Computed values

clean copper (111) surface, reaction HfCp(OMe)3 → Hf(C5H5)(OMe)2* + OMe* (HfCp(OMe)3 = (cyclopentadienyl)trimethoxohafnium) at a full inhibitor layer of acetylacetone (enol) (bound by Hacac → C5H7O2* + ½ H2; 2.7 per nm²), 1.48 nm² cell, gas at 10 Pa by transition-state theory on r2SCAN+rVV10 (remark: not checked against measurements; an unconfirmed saddle; the inhibitors move aside, over an unknown barrier; with estimated vibrations) → Arrhenius activation energy of the reaction from the adsorbed state (250 °C) 0.40 eV, log10 of the prefactor of the reaction from the adsorbed state in s⁻¹ (250 °C) 10.5, log10 of the rate constant of the reaction from the adsorbed state in s⁻¹ (250 °C) 6.7, log10 of the forward rate per site in s⁻¹, ignoring the reverse reaction (250 °C) -2.5
bare cubic TaN(100), distorted versus amorphous SiO2 with 4.1 OH per nm², initial uptake of Mo(C6H6)2 with no inhibitor, precursor at 10 Pa by transition-state theory on r2SCAN+rVV10 (no better than guessing on published processes) (remark: this method missed its lab check on sticking probabilities; first steps on ideal surfaces, not a film's selectivity; one patch of a glass that a learned potential made; the limits are for a further step that takes 1 s or no time; the slab has a lower form; this approach missed its lab check on selectivity; uptake on SiO2 may be too low; uptake on TaN(100) is rough) → lower limit of log10 of the uptake rate on TaN(100) over that on SiO2 (150 °C) 4.4, lower limit of log10 of the uptake rate on TaN(100) over that on SiO2 (250 °C) 4.4, lower limit of log10 of the uptake rate on TaN(100) over that on SiO2 (350 °C) 4.4, upper limit of log10 of the uptake rate on TaN(100) over that on SiO2 (150 °C) 7.3, upper limit of log10 of the uptake rate on TaN(100) over that on SiO2 (250 °C) 9.4, upper limit of log10 of the uptake rate on TaN(100) over that on SiO2 (350 °C) 10.7
unpassivated (010)-oriented NiSi (Pnma axes, with b the smallest lattice constant), reaction Ru(EtCp)2 → C14H17Ru* + H* (by C-H scission; Ru(EtCp)2 = bis(ethylcyclopentadienyl)ruthenium) at a full inhibitor layer of aniline (bound by aniline → C6H6N* + H*; 2.7 per nm²), less one molecule per cell,, 1.13 nm² cell by rev-vdW-DF2//r2SCAN+rVV10 (remark: not checked against measurements; the slab has a lower form) → transition-state energy (relative to the separated reactants) 0.15 eV, shift of the transition-state energy by the inhibitor (inhibited less uninhibited surface, each at its best site) 1.18 eV, reaction energy (from the separated reactants to the adsorbed products) 0.11 eV
hydroxylated monoclinic HfO2(-111) slab with a terminal OH density of 2.3 nm⁻² and a bridging OH density of 2.3 nm⁻², tetrakis(dimethylamido)hafnium adsorbed on a full inhibitor layer of aniline (bound by aniline + OH* → C6H6N* + H2O; 4.6 per nm²), less one molecule per cell,, 1.31 nm² cell by ωB97M-V//r2SCAN+rVV10 (remark: not checked against measurements) → molecular adsorption energy (negative if bound) -0.87 eV
methylated amorphous SiO2 (a model of SiOCH), with 2.8 Si-CH3 and 1.4 OH per nm², reaction O-[C3H9Si]* + NiCp2 → O-Ni(C5H5)* + [C3H9Si]C5H5 (NiCp2 = bis(cyclopentadienyl)nickel) at a full inhibitor layer of (dimethylamino)trimethylsilane (bound by SiMe3(NMe2) + H* → SiC3H9* + C2H7N; 0.7 per nm²), 1.45 nm² cell by HSE06-D3(BJ)//r2SCAN+rVV10 (remark: not checked against measurements; one patch of a glass that a learned potential made; the slab may have a lower form) → reaction energy (from the separated reactants to the adsorbed products) 1.41 eV
bare W(110), reaction MoO2Cl2 → MoO2Cl2* (between the inhibitors) at a full inhibitor layer of butanethiol (bound by BuSH → C4H9S* + ½ H2; 6.1 per nm²), less one molecule per cell,, 1.48 nm² cell by rev-vdW-DF2//r2SCAN+rVV10 (remark: not checked against measurements; its electronic state is in doubt; the inhibitors move aside, over an unknown barrier; the reference layer relaxed to a lower form) → reaction energy (from the separated reactants to the adsorbed products) -3.99 eV
clean molybdenum (110) surface, reaction [O]* + MoF6 → F* + [O]MoF5* at a full inhibitor layer of acetic acid (bound by AcOH → C2H3O* + O* + ½ H2; 3.9 per nm²), 1.54 nm² cell, gas at 10 Pa by transition-state theory on rev-vdW-DF2//r2SCAN+rVV10 (remark: not checked against measurements; other bonds change too; the adsorbed precursor is ionized, so this holds only at about one per cell; the product can fall back, so it assumes a further step that takes 1 s; what leaves is a radical; with estimated vibrations) → log10 of the net rate per site in s⁻¹, ignoring competing reactions (250 °C) 1.2, log10 of the net rate per site in s⁻¹, ignoring competing reactions (400 °C) -1.9, log10 of the net rate per site in s⁻¹, ignoring competing reactions (550 °C) -3.7
disordered RuO2 layer on Ru(0001), with 3.8 OH per nm² (a model of ruthenium's native oxide), reaction Ru(acac)3 → C15H20O6Ru* + H* (by C-H scission; Ru(acac)3 = tris(acetylacetonato)ruthenium), 1.57 nm² cell, gas at 10 Pa by transition-state theory on optB88-vdW//r2SCAN+rVV10 (remark: r2SCAN+rVV10 missed its lab check on sticking probabilities; its electronic state is in doubt; one patch of a glass that a learned potential made; with estimated vibrations) → log10 of the rate constant of the reaction from the adsorbed state in s⁻¹ (250 °C) 1.7
clean ruthenium (0001) surface, tricarbonyl(trimethylenemethane)ruthenium adsorbed on a full inhibitor layer of benzoic acid (bound by PhCOOH → C7H5O2* + ½ H2; 1.9 per nm²), 1.57 nm² cell by optB88-vdW//r2SCAN+rVV10 (remark: not checked against measurements) → molecular adsorption energy (negative if bound) -0.73 eV
clean TiN (100) facet, tricarbonyl(trimethylenemethane)ruthenium adsorbed on a full inhibitor layer of benzoic acid (bound by PhCOOH → C7H5O2* + ½ H2; 5.6 per nm²), less one molecule per cell,, 1.78 nm² cell by rev-vdW-DF2//r2SCAN+rVV10 (remark: not checked against measurements) → molecular adsorption energy (negative if bound) -0.33 eV
amorphous MoO3 with 4.1 OH/nm² (model of the native oxide on Mo), reaction C4H12NSi* + H2O → C4H13NOSi + H* at a full inhibitor layer of bis(dimethylamino)dimethylsilane (bound by SiMe2(NMe2)2 + H* → SiC4H12N* + C2H7N; 2.0 per nm²), 1.46 nm² cell, gas at 10 Pa by transition-state theory on rev-vdW-DF2//r2SCAN+rVV10 (remark: r2SCAN+rVV10 missed its lab check on layers' densities and losses; from a constrained structure, not a true saddle; one patch of a glass that a learned potential made; with estimated vibrations) → Arrhenius activation energy of the reaction from the adsorbed state (250 °C) 0.66 eV, log10 of the rate constant of the reaction from the adsorbed state in s⁻¹ (250 °C) 8.9, log10 of the reaction probability per collision (250 °C) -5.5
amorphous Si3N4, surface groups: 4.3 NH2/nm² + 4.3 NH/nm², reaction Ru(acac)2(CO)2 → RuC12H14O6* (in which the surface's Si-N bond parts; Ru(acac)2(CO)2 = bis(acetylacetonato)dicarbonylruthenium), 2.33 nm² cell by rev-vdW-DF2//r2SCAN+rVV10 (remark: not checked against measurements; its edge-sharing tetrahedra may be unusually reactive; one patch of a glass that a learned potential made; the slab has a lower form) → reaction energy (from the separated reactants to the adsorbed products) -0.65 eV
amorphous WO3 with 4.1 OH per nm² (a model of tungsten's native oxide), (1-ethyl-1,4-cyclohexadiene)(ethylbenzene)ruthenium adsorbed, 1.46 nm² cell by transition-state theory on HSE06-D3(BJ)//r2SCAN+rVV10 (remark: not checked against measurements; an electron probably moves on adsorption; crowded by its periodic images; its electronic state is in doubt; one patch of a glass that a learned potential made; the adsorbed molecule is an ion) → Arrhenius activation energy of molecular desorption (250 °C) 1.03 eV, log10 of the rate constant of molecular desorption in s⁻¹ (150 °C) 5.6, log10 of the rate constant of molecular desorption in s⁻¹ (250 °C) 8.0, log10 of the rate constant of molecular desorption in s⁻¹ (350 °C) 9.5, log10 of the rate constant of molecular desorption in s⁻¹ (450 °C) 10.7
distorted cubic TaN(100), bare, HfCl4 adsorbed on a full inhibitor layer of acetic acid (bound by AcOH → C2H3O2* + ½ H2; 5.2 per nm²), less one molecule per cell,, 1.54 nm² cell, gas at 10 Pa by transition-state theory on optB88-vdW//r2SCAN+rVV10 (remark: not checked against measurements; its electronic state is in doubt; the ideal slab's distortion is peculiar to this cell; with estimated vibrations) → log10 of the equilibrium fractional coverage by the intact molecule, ignoring reactions (250 °C) 0.0
native cobalt oxide, modelled as wurtzite CoO(0001) with 5.7 bridging OH/nm², reaction O-[C6H11]* + MoCl5 → O-MoCl4* + [C6H11]Cl* at a full inhibitor layer of 3-hexyne (bound by hexyne + H* → C6H11*; 2.8 per nm²), less one molecule per cell,, 1.40 nm² cell by optB88-vdW//r2SCAN+rVV10 (remark: not checked against measurements; an unconfirmed saddle; its electronic state is in doubt; this method nearly closes the oxide's gap) → transition-state energy (relative to the separated reactants) -0.54 eV, activation barrier (from the adsorbed state) 2.27 eV